First-principles data

With r2SCAN+rVV10, we obtain for MoSeI (F-43m) a formation energy from the elements of -0.6 eV atom⁻¹.